Computed values

trigonal Ta2MoCo9 (No. 164); EAM (force field); Voigt–Reuss–Hill shear modulus: 62.99 GPa; Hill Young's modulus E_H: 170.7 GPa; C11: 318.8 GPa; C12: 150.1 GPa; C13: 120.3 GPa; C33: 342.0 GPa
cubic TaMn2Si (No. 225), substitutional germanium impurity at the silicon site, 1 out of 8; r2SCAN; DOS within ~0.4 eV of E_F: 0.624 states/eV per atom; spin polarization near the Fermi level: -88.71 %; cell spin magnetic moment: 7.999 μB; maximum local spin moment: 0.700 μB
CuGa2Te4 (I-42m), (101) surface, 10.3 Å film; vdW-DF-cx; calculated electronic band gap: 0.0 eV
Ti2AlSn (P4/mmm), Mo substituting for Ti, 1 in 16; r2SCAN; DOS within ~0.4 eV of E_F: 0.659 states/eV per atom
In3Ga3SSe5 (Cm), sheet, 1 layer; SevenNet-l3i5+D3(BJ) (machine-learned potential); cleavage energy: 0.3 J/m^2
cubic elemental silicon (No. 206), palladium on a lattice site, 1 out of 64; LDA (remark: doubtful: it includes the strain energy of another functional's geometry); substitution energy E_sub: -0.3 eV
Mn2GaGe (I4mm); PBEsol; magnetization M: 0.0 μB/atom
hexagonal Ti4Cu3 (No. 191); PET-OMAD-S (machine-learned potential); C44: 49.39 GPa; highest Γ-point phonon frequency of the simulation cell: 304.8 cm-1; Poisson's ratio (Hill): 0.307; isotropic aggregate V_P: 5.496 km s⁻¹; shear sound speed (polycrystalline): 2.902 km s⁻¹; Debye temperature from elastic constants: 400.6 K
tetragonal Fe4Co7Pt3 (No. 99), substitutional molybdenum impurity at the iron site (site 3 of 4), with 25% molybdenum; AM05; DOS within ~0.4 eV of E_F: 1.038 states/eV per atom; spin polarization near the Fermi level: -42.69 %; cell spin magnetic moment: 19.97 μB; maximum local spin moment: 2.649 μB
tetragonal SrPdP (No. 109), substitutional boron impurity at the phosphorus site, 1 out of 10; PBEsol+DMFT; largest long-lived d-shell local moment in the paramagnetic state: 0.030 μB; max. d-shell μ_inst: 0.717 μB
hexagonal Au2Cu3In (No. 189), (10-10) facet, 17.0 Å thick film; optPBE-vdW (remark: doubtful: the cells may differ in a second way, such as a distortion that only some of them made, so their differences needn't come from the stated change); DOS within ~0.2 eV of E_F: 0.287 states/eV per atom
trigonal In3AlN3As (No. 156), neutral arsenic-on-indium antisite (site 2 of 3), 32-atom supercell; r2SCAN; avg. 1NN radial relaxation around the defect (+ outward, − inward): -0.037 Å; maximum host-atom displacement: 0.225 Å
hexagonal Sc3SnN2 (No. 194), neutral scandium-on-tin antisite, 36-atom supercell; LDA; DOS within ~0.4 eV of E_F: 0.412 states/eV per atom
tetragonal WPd12In3 (No. 123), neutral palladium vacancy (site 4 of 5), 32-atom supercell; PBEsol; DOS within ~0.4 eV of E_F: 0.550 states/eV per atom
MgZnS2 (Pnma); HSE06; cell volume per atom: 20 Å3/atom
trigonal K2AgCoH6 (No. 164), neutral silver-on-potassium antisite, 30-atom supercell, referenced to the pure elements; PBEsol; formation energy: 2.0 eV
tetragonal LaSc2Ni (No. 123), substitutional manganese impurity at the nickel site, 1 out of 8; r2SCAN; substitution energy E_sub: 1.6 eV
Cu10Sn3 (P63/m), Sb substituting for Sn, 1 in 6; LDA; DOS within ~0.4 eV of E_F: 0.245 states/eV per atom
orthorhombic Sn7ZnO8 (No. 38); HSE06+D3(BJ); calculated maximum gap around the Fermi energy: 1.204 eV; calculated energy of the lowest unoccupied state relative to the highest occupied state: 1.204 eV
monoclinic Hg2Zn4SeTe5 (No. 8), substitutional aluminum impurity at the mercury site (next to 2 Se and 2 Te), 1 out of 6; SevenNet-l3i5 (machine-learned potential); substitution energy E_sub: -0.9 eV
antifluorite magnesium methanide, (1 1 1) facet, 9.4 Å thick film; SCAN; electron affinity: 2.2 eV
monoclinic Mg5VO6 (No. 12), (0 1 0) facet, 13.4 Å thick film; LDA+U; WF: 2.8 eV
monoclinic TaWS3Se (No. 6), isolated sheet, 2-layer; rVV10 (remark: doubtful); WF: 5.6 eV
tetragonal Cd4SnS5 (No. 139), (1 1 0) facet, 10.9 Å thick film; HSE06; calculated smallest valence-to-conduction band gap at the same k-point: 1.022 eV